DFT results

formula  symmetry  system  theory  result
rhombohedral InSe  -  -2.4% uniaxial strain along [11-20], other dimensions held  r2SCAN+D3(BJ)  average nearest-neighbor distance 2.629 Å; min. In–1NN distance 2.629 Å; distance from In to its farthest first-shell neighbor 2.779 Å
monoclinic Mo<sub>3</sub>S<sub>3</sub>Se<sub>2</sub>Te  Cm, #8  +1.5% biaxial strain in the (001) plane, other dimensions held  r2SCAN+D3(BJ)  average nearest-neighbor distance 2.472 Å; min. S–1NN distance 2.400 Å; distance from S to its farthest first-shell neighbor 2.429 Å
RbKAlF5  Pmmm  +3% shear strain between [010] and [100]  DFT-r2SCAN  average nearest-neighbor distance 2.057 Å; min. Al–1NN distance 1.788 Å; distance from Al to its farthest first-shell neighbor 1.860 Å
trigonal BaPtBiO<sub>6</sub> (barium platinum bismuth oxide)  P312, #149  +1% uniaxial strain along [11-20], other dimensions held  DFT-r2SCAN  average nearest-neighbor distance 2.072 Å; min. Ba–1NN distance 2.691 Å; distance from Ba to its farthest first-shell neighbor 2.704 Å
K2AgOBr  P4/mmm  on the lattice of K2NaOBr  DFT-PBEsol  average nearest-neighbor distance 2.636 Å; Ag-site bond length averaged over the 2 nearest neighbours 2.228 Å
rhombohedral ordered IrPTe<sub>0.75</sub>S<sub>0.25</sub>  R3, #146  +3% biaxial strain in the (0001) plane, other dimensions held  DFT-HSE06  average nearest-neighbor distance 2.409 Å; min. Ir–1NN distance 2.405 Å; distance from Ir to its farthest first-shell neighbor 2.641 Å
hafnon (HfSiO<sub>4</sub>)  -  +1.5% uniaxial strain along [001], other dimensions held  DFT-HSE06  average nearest-neighbor distance 1.712 Å; min. Si–1NN distance 1.630 Å; distance from Si to its farthest first-shell neighbor 1.630 Å
cubic AgAlSn intermetallic  F-43m, #216  on the lattice of PtAlSn  DFT-r2SCAN  average nearest-neighbor distance 2.670 Å; Ag-site bond length averaged over the 8 nearest neighbours 2.670 Å